Calculated properties

Calculations on an isolated pair of neutral Li and Fe atoms (lowest electronic state found) with scalar-relativistic r2SCAN yield an energy of the next electron configuration found above the lowest (1.2 Å apart) of 0.79 eV, an energy of the next electron configuration found above the lowest (1.4 Å apart) of 0.84 eV, an energy of the next electron configuration found above the lowest (1.5 Å apart) of 0.67 eV, an energy of the next electron configuration found above the lowest (1.6 Å apart) of 0.52 eV, an energy of the next electron configuration found above the lowest (1.8 Å apart) of 0.32 eV and an energy of the next electron configuration found above the lowest (2 Å apart) of 0.19 eV.

With scalar-relativistic r2SCAN, we obtain for a single gas-phase pair of neutral V and Y atoms (putative electronic ground state) an energy of the next electron configuration found above the lowest (1.8 Å apart) of 0.13 eV, an energy of the next electron configuration found above the lowest (2 Å apart) of 0.02 eV and an energy of the next electron configuration found above the lowest (2.2 Å apart) of 0.15 eV.

With scalar-relativistic r2SCAN, we obtain for a single gas-phase pair of neutral Pd and Te atoms (putative electronic ground state) an energy of the next electron configuration found above the lowest (0.35 Å apart) of 0.01 eV, an energy of the next electron configuration found above the lowest (0.5 Å apart) of 0.82 eV, an energy of the next electron configuration found above the lowest (0.6 Å apart) of 0.92 eV, an energy of the next electron configuration found above the lowest (1.2 Å apart) of 0.14 eV, an energy of the next electron configuration found above the lowest (1.3 Å apart) of 0.24 eV and an energy of the next electron configuration found above the lowest (1.4 Å apart) of 0.43 eV.

Calculations on a single gas-phase pair of neutral C and Rb atoms (putative electronic ground state) with scalar-relativistic r2SCAN yield an energy of the next electron configuration found above the lowest (0.125 Å apart) of 0.77 eV, an energy of the next electron configuration found above the lowest (0.15 Å apart) of 0.73 eV, an energy of the next electron configuration found above the lowest (0.2 Å apart) of 0.38 eV, an energy of the next electron configuration found above the lowest (0.25 Å apart) of 0.41 eV, an energy of the next electron configuration found above the lowest (0.3 Å apart) of 0.88 eV and an energy of the next electron configuration found above the lowest (0.35 Å apart) of 0.53 eV.

Calculations on a single gas-phase pair of neutral Sc and Cu atoms (putative electronic ground state) with scalar-relativistic r2SCAN yield an energy of the next electron configuration found above the lowest (1.6 Å apart) of 0.02 eV, an energy of the next electron configuration found above the lowest (1.8 Å apart) of 0.11 eV, an energy of the next electron configuration found above the lowest (2 Å apart) of 0.01 eV and an energy of the next electron configuration found above the lowest (2.2 Å apart) of 0.11 eV.

Calculations on a single gas-phase pair of neutral S and K atoms (putative electronic ground state) with scalar-relativistic r2SCAN yield an energy of the next electron configuration found above the lowest (0.45 Å apart) of 1 eV, an energy of the next electron configuration found above the lowest (0.7 Å apart) of 0.82 eV, an energy of the next electron configuration found above the lowest (0.8 Å apart) of 0.19 eV, an energy of the next electron configuration found above the lowest (0.9 Å apart) of 0.87 eV, an energy of the next electron configuration found above the lowest (1 Å apart) of 0.10 eV and an energy of the next electron configuration found above the lowest (1.1 Å apart) of 0.74 eV.

Calculations on a single gas-phase pair of neutral Pd and Cd atoms (putative electronic ground state) with scalar-relativistic r2SCAN yield an energy of the next electron configuration found above the lowest (1.2 Å apart) of 0.16 eV and an energy of the next electron configuration found above the lowest (1.3 Å apart) of 0.57 eV.

Calculations on a single gas-phase pair of neutral Li and Ni atoms (putative electronic ground state) with scalar-relativistic r2SCAN yield an energy of the next electron configuration found above the lowest (0.3 Å apart) of 0.86 eV, an energy of the next electron configuration found above the lowest (0.35 Å apart) of 0.97 eV, an energy of the next electron configuration found above the lowest (1.2 Å apart) of 0.96 eV, an energy of the next electron configuration found above the lowest (1.3 Å apart) of 0.30 eV, an energy of the next electron configuration found above the lowest (1.4 Å apart) of 0.21 eV and an energy of the next electron configuration found above the lowest (1.5 Å apart) of 0.49 eV.

With scalar-relativistic r2SCAN, we obtain for a single gas-phase pair of neutral Hf and Os atoms (putative electronic ground state) an energy of the next electron configuration found above the lowest (1.6 Å apart) of 0.82 eV and an energy of the next electron configuration found above the lowest (2 Å apart) of 0.39 eV.

Calculations on a single gas-phase pair of neutral H and As atoms (putative electronic ground state) with scalar-relativistic r2SCAN yield an energy of the next electron configuration found above the lowest (0.25 Å apart) of 0.85 eV, an energy of the next electron configuration found above the lowest (0.3 Å apart) of 0.88 eV and an energy of the next electron configuration found above the lowest (0.35 Å apart) of 0.93 eV.

Calculations on a single gas-phase pair of neutral Ag and Cs atoms (putative electronic ground state) with scalar-relativistic r2SCAN yield an energy of the next electron configuration found above the lowest (0.5 Å apart) of 0.16 eV, an energy of the next electron configuration found above the lowest (0.7 Å apart) of 0.12 eV, an energy of the next electron configuration found above the lowest (0.8 Å apart) of 0.01 eV, an energy of the next electron configuration found above the lowest (0.9 Å apart) of 0.55 eV, an energy of the next electron configuration found above the lowest (1.5 Å apart) of 0.99 eV and an energy of the next electron configuration found above the lowest (1.6 Å apart) of 0.99 eV.

Calculations on a single gas-phase pair of neutral O and I atoms (putative electronic ground state) with scalar-relativistic r2SCAN yield an energy of the next electron configuration found above the lowest (0.9 Å apart) of 0.63 eV.

Calculations on a single gas-phase pair of neutral Zn and Zr atoms (putative electronic ground state) with scalar-relativistic r2SCAN yield an energy of the next electron configuration found above the lowest (1.3 Å apart) of 0.08 eV, an energy of the next electron configuration found above the lowest (1.4 Å apart) of 0.01 eV, an energy of the next electron configuration found above the lowest (1.5 Å apart) of 0.09 eV, an energy of the next electron configuration found above the lowest (1.6 Å apart) of 0.23 eV, an energy of the next electron configuration found above the lowest (1.8 Å apart) of 0.45 eV and an energy of the next electron configuration found above the lowest (2 Å apart) of 0.65 eV.

With scalar-relativistic r2SCAN, we obtain for a single gas-phase pair of neutral V and Bi atoms (putative electronic ground state) an energy of the next electron configuration found above the lowest (1.4 Å apart) of 0.09 eV, an energy of the next electron configuration found above the lowest (1.5 Å apart) of 0.47 eV, an energy of the next electron configuration found above the lowest (1.8 Å apart) of 0.29 eV, an energy of the next electron configuration found above the lowest (2 Å apart) of 0.31 eV, an energy of the next electron configuration found above the lowest (2.2 Å apart) of 0.66 eV and an energy of the next electron configuration found above the lowest (2.4 Å apart) of 0.54 eV.

With scalar-relativistic r2SCAN, we obtain for a single gas-phase pair of neutral Si and Os atoms (putative electronic ground state) an energy of the next electron configuration found above the lowest (1.8 Å apart) of 0.08 eV and an energy of the next electron configuration found above the lowest (2 Å apart) of 0.14 eV.

Calculations on a single gas-phase pair of neutral K and Sr atoms (putative electronic ground state) with scalar-relativistic r2SCAN yield an energy of the next electron configuration found above the lowest (0.9 Å apart) of 0.02 eV, an energy of the next electron configuration found above the lowest (1 Å apart) of 0.36 eV, an energy of the next electron configuration found above the lowest (1.1 Å apart) of 0.02 eV, an energy of the next electron configuration found above the lowest (1.2 Å apart) of 0.11 eV, an energy of the next electron configuration found above the lowest (1.3 Å apart) of 0.44 eV and an energy of the next electron configuration found above the lowest (1.4 Å apart) of 0.22 eV.

With scalar-relativistic r2SCAN, we obtain for a single gas-phase pair of neutral Na and La atoms (putative electronic ground state) an energy of the next electron configuration found above the lowest (0.5 Å apart) of 0.04 eV, an energy of the next electron configuration found above the lowest (0.6 Å apart) of 0.54 eV, an energy of the next electron configuration found above the lowest (0.8 Å apart) of 0.15 eV, an energy of the next electron configuration found above the lowest (0.9 Å apart) of 0.25 eV, an energy of the next electron configuration found above the lowest (1 Å apart) of 0.26 eV and an energy of the next electron configuration found above the lowest (1.1 Å apart) of 0.08 eV.

With scalar-relativistic r2SCAN, we obtain for a single gas-phase pair of neutral N and Au atoms (putative electronic ground state) an energy of the next electron configuration found above the lowest (0.35 Å apart) of 0.87 eV, an energy of the next electron configuration found above the lowest (0.4 Å apart) of 0.15 eV, an energy of the next electron configuration found above the lowest (0.45 Å apart) of 0.88 eV, an energy of the next electron configuration found above the lowest (0.5 Å apart) of 0.54 eV, an energy of the next electron configuration found above the lowest (0.9 Å apart) of 0.93 eV and an energy of the next electron configuration found above the lowest (1 Å apart) of 0.92 eV.

Calculations on a single gas-phase pair of neutral Ti and Au atoms (putative electronic ground state) with scalar-relativistic r2SCAN yield an energy of the next electron configuration found above the lowest (1.2 Å apart) of 0.16 eV, an energy of the next electron configuration found above the lowest (1.3 Å apart) of 0.03 eV, an energy of the next electron configuration found above the lowest (1.4 Å apart) of 0.05 eV, an energy of the next electron configuration found above the lowest (1.5 Å apart) of 0.02 eV, an energy of the next electron configuration found above the lowest (1.6 Å apart) of 0.03 eV and an energy of the next electron configuration found above the lowest (1.8 Å apart) of 0.18 eV.

Calculations on a single gas-phase pair of neutral Si and Ag atoms (putative electronic ground state) with scalar-relativistic r2SCAN yield an energy of the next electron configuration found above the lowest (1.4 Å apart) of 0.18 eV, an energy of the next electron configuration found above the lowest (1.6 Å apart) of 0.14 eV, an energy of the next electron configuration found above the lowest (1.8 Å apart) of 0.33 eV, an energy of the next electron configuration found above the lowest (2 Å apart) of 0.45 eV and an energy of the next electron configuration found above the lowest (2.2 Å apart) of 0.51 eV.

Calculations on a single gas-phase pair of neutral Br and Y atoms (putative electronic ground state) with scalar-relativistic r2SCAN yield an energy of the next electron configuration found above the lowest (0.4 Å apart) of 0.89 eV, an energy of the next electron configuration found above the lowest (0.45 Å apart) of 0.85 eV, an energy of the next electron configuration found above the lowest (0.9 Å apart) of 0.80 eV, an energy of the next electron configuration found above the lowest (1 Å apart) of 0.17 eV, an energy of the next electron configuration found above the lowest (1.1 Å apart) of 0.44 eV and an energy of the next electron configuration found above the lowest (1.2 Å apart) of 0.16 eV.

With scalar-relativistic r2SCAN, we obtain for a single gas-phase pair of neutral Mg and Re atoms (putative electronic ground state) an energy of the next electron configuration found above the lowest (1.5 Å apart) of 0.78 eV, an energy of the next electron configuration found above the lowest (1.8 Å apart) of 0.67 eV, an energy of the next electron configuration found above the lowest (2 Å apart) of 0.07 eV, an energy of the next electron configuration found above the lowest (2.2 Å apart) of 0.44 eV, an energy of the next electron configuration found above the lowest (2.4 Å apart) of 0.29 eV and an energy of the next electron configuration found above the lowest (2.6 Å apart) of 0.13 eV.

With scalar-relativistic r2SCAN, we obtain for a single gas-phase pair of neutral N and Cd atoms (putative electronic ground state) an energy of the next electron configuration found above the lowest (0.25 Å apart) of 0.36 eV, an energy of the next electron configuration found above the lowest (0.3 Å apart) of 0.35 eV, an energy of the next electron configuration found above the lowest (0.35 Å apart) of 0.66 eV, an energy of the next electron configuration found above the lowest (0.4 Å apart) of 0.48 eV, an energy of the next electron configuration found above the lowest (0.45 Å apart) of 0.57 eV and an energy of the next electron configuration found above the lowest (1 Å apart) of 0.80 eV.

With scalar-relativistic r2SCAN, we obtain for a single gas-phase pair of neutral Ni and Ru atoms (putative electronic ground state) an energy of the next electron configuration found above the lowest (0.3 Å apart) of 0.64 eV, an energy of the next electron configuration found above the lowest (0.35 Å apart) of 0.53 eV, an energy of the next electron configuration found above the lowest (0.4 Å apart) of 0.32 eV, an energy of the next electron configuration found above the lowest (0.45 Å apart) of 0.24 eV, an energy of the next electron configuration found above the lowest (0.5 Å apart) of 0.63 eV and an energy of the next electron configuration found above the lowest (0.9 Å apart) of 0.95 eV.

With scalar-relativistic r2SCAN, we obtain for a single gas-phase pair of neutral As and Te atoms (putative electronic ground state) an energy of the next electron configuration found above the lowest (0.3 Å apart) of 0.82 eV, an energy of the next electron configuration found above the lowest (0.35 Å apart) of 0.30 eV, an energy of the next electron configuration found above the lowest (0.45 Å apart) of 0.40 eV, an energy of the next electron configuration found above the lowest (0.5 Å apart) of 0.93 eV, an energy of the next electron configuration found above the lowest (0.6 Å apart) of 0.03 eV and an energy of the next electron configuration found above the lowest (0.7 Å apart) of 0.07 eV.

With scalar-relativistic r2SCAN, we obtain for a single gas-phase pair of neutral Fe and Zr atoms (putative electronic ground state) an energy of the next electron configuration found above the lowest (1.3 Å apart) of 0.72 eV, an energy of the next electron configuration found above the lowest (1.4 Å apart) of 0.75 eV, an energy of the next electron configuration found above the lowest (1.5 Å apart) of 0.83 eV and an energy of the next electron configuration found above the lowest (1.6 Å apart) of 0.95 eV.

Calculations on an isolated pair of neutral K and Xe atoms (lowest electronic state found) with scalar-relativistic r2SCAN yield an energy of the next electron configuration found above the lowest (1.4 Å apart) of 0.17 eV and an energy of the next electron configuration found above the lowest (1.5 Å apart) of 0.69 eV.

Calculations on a single gas-phase pair of neutral Sb and Ir atoms (putative electronic ground state) with scalar-relativistic r2SCAN yield an energy of the next electron configuration found above the lowest (1.1 Å apart) of 0.90 eV, an energy of the next electron configuration found above the lowest (1.2 Å apart) of 0.89 eV, an energy of the next electron configuration found above the lowest (1.3 Å apart) of 0.16 eV, an energy of the next electron configuration found above the lowest (1.4 Å apart) of 0.13 eV, an energy of the next electron configuration found above the lowest (2 Å apart) of 0.56 eV and an energy of the next electron configuration found above the lowest (2.2 Å apart) of 0.09 eV.

With scalar-relativistic r2SCAN, we obtain for a single gas-phase pair of neutral In and Xe atoms (putative electronic ground state) an energy of the next electron configuration found above the lowest (1 Å apart) of 0.64 eV, an energy of the next electron configuration found above the lowest (3 Å apart) of 0.96 eV, an energy of the next electron configuration found above the lowest (3.25 Å apart) of 0.64 eV and an energy of the next electron configuration found above the lowest (3.5 Å apart) of 0.40 eV.

With scalar-relativistic r2SCAN, we obtain for a single gas-phase pair of neutral Cu and Rh atoms (putative electronic ground state) an energy of the next electron configuration found above the lowest (0.3 Å apart) of 0.45 eV, an energy of the next electron configuration found above the lowest (0.4 Å apart) of 0.19 eV, an energy of the next electron configuration found above the lowest (0.45 Å apart) of 0.50 eV, an energy of the next electron configuration found above the lowest (0.6 Å apart) of 0.66 eV, an energy of the next electron configuration found above the lowest (0.7 Å apart) of 0.62 eV and an energy of the next electron configuration found above the lowest (0.8 Å apart) of 0.59 eV.

With scalar-relativistic r2SCAN, we obtain for a single gas-phase pair of neutral C and Ti atoms (putative electronic ground state) an energy of the next electron configuration found above the lowest (1.2 Å apart) of 0.80 eV, an energy of the next electron configuration found above the lowest (1.3 Å apart) of 0.64 eV and an energy of the next electron configuration found above the lowest (1.4 Å apart) of 0.38 eV.

With scalar-relativistic r2SCAN, we obtain for a single gas-phase pair of neutral Br and Hf atoms (putative electronic ground state) an energy of the next electron configuration found above the lowest (1.4 Å apart) of 0.22 eV, an energy of the next electron configuration found above the lowest (1.5 Å apart) of 0.51 eV, an energy of the next electron configuration found above the lowest (1.6 Å apart) of 0.66 eV, an energy of the next electron configuration found above the lowest (1.8 Å apart) of 0.59 eV, an energy of the next electron configuration found above the lowest (2 Å apart) of 0.42 eV and an energy of the next electron configuration found above the lowest (2.2 Å apart) of 0.30 eV.